r2SCAN meta-GGA run on La2H4Se (R-3m, #166) finished: G = 45 GPa, modulus of elasticity in tension = 112 GPa